DFT results

| Crystal | System | Functional | Remark | Result |
|---|---|---|---|---|
| bare GaAs(111)B-(2×2) | reaction CBr4(g) → CBr3* + Br* (dissociative adsorption) at two atoms of one trimer (bare As and bare As), 1.66 nm² surface cell | r²SCAN+rVV10 | - | zero-point correction to the adsorption energy before reaction 0.00 eV; zero-point correction to the reaction energy (from the separated reactants to the product) 0.01 eV |
| cubic zinc(II) sulfide | Pb_Zn center, overall spin moment 1 μB when the defect charge is +1, 0 μB when it is 0 | hybrid DFT (HSE06) | such energies were too low in their lab check | vertical emission energy if radiative (electron capture at charge +1) 1.78 eV; vertical photoionization energy (electron release from charge 0) 2.65 eV; vertical emission energy if radiative (hole capture at charge 0) 0.73 eV; vertical photoionization energy (hole release from charge +1) 1.60 eV |
| a free-standing (011) film of 8 cation layers cut from polar orthorhombic (Pca21) ZrO2 | polar axis c, with 1 × (OH⁻ added on the positive face and H⁺ added on the negative face) per 38 Å² cell | one-shot HSE06 on r²SCAN+rVV10 orbitals and geometries | not checked against measurements; the bare film is only metastable; sensitive to the arrangement of H | change in ionisation energy from the bare film (from the bulk band edge, mean of both faces) 0.50 eV |
| isolated Mn adatom at the A step of stepped Ni(111) (square microfacet) | - | transition-state theory on RPBE | the same calculation in r2SCAN+rVV10 missed its lab check on barriers; the prefactor is assumed, and may be tenfold off | rate per path of descending the step by exchange (25 °C) 2800 s⁻¹; rate per path of descending the step by exchange (100 °C) 170000 s⁻¹; rate per path of descending the step by exchange (250 °C) 1.7e+07 s⁻¹; rate per path of descending the step by exchange (400 °C) 2.2e+08 s⁻¹ |
| bare Pt(111) substrate | ordered monolayer of the sulfonic acid C8H18O3S (R-SO3H → RSO3* + ½ H2, R = octyl), molecules packed at 4.28 per nm², 2 to a cell | rev-vdW-DF2 | not checked against measurements; includes a rearrangement of the surface | reaction energy per molecule (from the uncoated surface and the gas, negative if favourable) -1.08 eV; reaction energy per area (from the uncoated surface and the gas, negative if favourable) -4.6 eV/nm² |
| elementary step CCHCCCHCHCC* + * → CCCHCHCC* + CHC* on Rh(100) | - | harmonic transition-state theory on r²SCAN+rVV10//rev-vdW-DF2 | the same calculation in rev-vdW-DF2 missed its lab check on barriers; the barrier may be too low, as DFT didn't follow the whole path | log10 of the forward rate constant in s⁻¹ (200 °C) 3.0; log10 of the forward rate constant in s⁻¹ (300 °C) 4.9; log10 of the forward rate constant in s⁻¹ (400 °C) 6.2; log10 of the backward rate constant in s⁻¹ (300 °C, per site at unit coverages) -1.3 |
| a-In–Ga–Zn–O with cation ratio In:Ga:Zn = 1:4:1 | O atom (neighbours Ga at 1.84 Å (which has 4 O), Ga at 1.87 Å (4 O), Ga at 1.88 Å (4 O); 2.55 Å from the defect) at an O vacancy (charge 0; the missing O was bonded to 3 Ga; nearest metals Ga at 1.4 Å, Ga at 1.7 Å, Ga at 2.4 Å, Ga at 3.5 Å and In at 3.6 Å) | HSE06 on r²SCAN geometries | such values missed their lab check; a learned potential made the glass | quadrupole coupling C_Q of ¹⁷O 5.71 MHz; field-gradient asymmetry η 0.28 |
| O interstitial near the Si(001) interface with Si2N2O | 0.6 Å into Si, measured from interface 2, 2 Si bonds (q = 0), 2 Si bonds (q = -2) | hybrid DFT (HSE06) | one site in one model; one charge is only metastable; the defect moves or rebonds away from this site; this method missed its lab check; includes rebonding | vertical level above valence band of Si (charge -1 to 0) 0.19 eV; relaxation energy after the vertical transition (charge -1 to 0) 3.99 eV; mass-weighted displacement ΔQ between the charge states (0/-1) 19.6 amu^½ Å |
| bare Cu(110) substrate | ordered monolayer of the amine C4H11N (R-NH2 → RNH2*, R = butyl), molecules packed at 3.72 per nm², 1 to a cell | r²SCAN+rVV10 on rev-vdW-DF2 geometries | this kind of calculation missed its lab check; such changes were mostly too negative; a thicker slab binds a little more weakly | change in work function on coating -2.12 eV |
| amorphous In-Ga-Zn oxide (In:Ga:Zn = 1:3:6) | Zn atom (bonded to 4 O at 1.94 to 2.05 Å) (the higher in coupling of 2 such), defect-free, quenched sample 7 | HSE06 on r²SCAN geometries | such values missed their lab check; a learned potential made the glass | quadrupole coupling C_Q of ⁶⁷Zn 11.6 MHz |
| heavily carbon-doped AlSb (F-43m, 1.1×10²¹ dopant atoms/cm³ on 6.25% of the antimony sites) | neutral dopants in a periodic supercell, lattice constants fixed at the undoped r2SCAN+rVV10 values, without SOC | HSE06 on r²SCAN geometries | this method missed its lab check | calculated change in the band gap on doping (between the host-like band edges) -0.150 eV |
| monoclinic hafnium dioxide | (Ba_Hf + V_O) complex, oxygen site having 3 hafnium neighbours, mean distance 2.08 Å, excess of spin-up over spin-down worth 1 μB at charge -1 and 0 μB at charge -2 | DFT (r2SCAN) | the host also self-traps holes; such energies were too low in their lab check | vertical emission energy if radiative (hole capture at charge -2) 3.55 eV |